First-principles data

[DFT (r2SCAN)] Be2RuSi in F-43m: volumetric mass density = 5.71 g/cc, cohesive energy (E_coh) = 4.75 eV per atom, Fermi-level density of states = 0.519 per eV per atom